Calculated properties

According to r2SCAN+rVV10, magnesium hydroxide chloride (Mg(OH)Cl) [P6$_3$mc, No. 186] has a strongest infrared line of 730 cm⁻¹, a strength of the strongest infrared line of 497 km/mol per formula unit, a strength per volume of all the infrared lines of 33.65 km/mol per Å³ and a highest vibration at Γ, without the longitudinal shift of 3719 cm⁻¹. According to DFT-r2SCAN, Cu$_2$CdO$_2$ [I4$_1$/amd, No. 141] has a net moment of 0.00 μB per atom. According to r2SCAN+rVV10, KCaBi [P4/nmm, No. 129] has a bulk modulus of 19 GPa. At the r2SCAN+rVV10 level, Ni$_2$MnSe$_3$ [P6$_3$/mcm, No. 193] shows an energy of formation of -0.52 eV per atom. According to r2SCAN+rVV10, K$_2$CoO$_3$ [C2/m, No. 12] has an energy of formation of -1.48 eV per atom. According to r2SCAN+rVV10, metaboric acid (HBO$_2$) [P2$_1$, No. 4] has a calculated band gap of a free layer of 7.19 eV. At the r2SCAN+rVV10 level, Ba$_3$Mn$_9$Sb$_2$As$_6$ [I4mm, No. 107] shows a largest atomic moment of 4.24 μB, a magnetisation of 0.13 T, a size of the spin polarisation at Fermi level of 32 % and a lead of parallel spins over the best other order of -339 meV per magnetic atom. At the DFT-r2SCAN level, YOsB$_2$ [Pnma, No. 62] shows a volume of 12.4 Å³ per atom. According to r2SCAN+rVV10, Hg3Au2S4 [P-1] has a shear modulus of 5 GPa and a Young's modulus of 13 GPa. At the DFT-PBE level, potassium monouranate (K$_2$UO$_4$) [I4/mmm, No. 139] shows an energy of formation of -2.65 eV per atom. Experiment gives it a formation enthalpy of -451.39 kcal/mol, or -2.7963 eV/atom (298 K, solution-reaction calorimetry). According to RPBE, Ni$_3$SiSe [P2$_1$/m, No. 11] (compare: mixture) has a volume in RPBE of 17.42 Å³ per atom, a formation energy in RPBE of -0.380 eV per atom and a largest moment on an atom in RPBE of 0.00 μB. At the r2SCAN+rVV10 level, LiAuI$_2$ [P$\bar{4}$2m, No. 111] shows a volume of 32.7 Å³ per atom. At the r2SCAN+rVV10 level, CoRuP [P4/nmm] shows a volume of 12.5 Å³ per atom. At the DD-r2SCANH with spin-orbit coupling level, RbP$_3$O$_8$ [P1, No. 1] shows a calculated band gap of 10.12 eV. At the DFT-PBE level, Ti$_2$Nb$_3$ [I4/mmm, No. 139] shows a volume of 17.8 Å³ per atom. According to r2SCAN+U+rVV10, Cs$_2$NaMnCl$_6$ [P4/mmm, No. 123] has a volume of 27.4 Å³ per atom.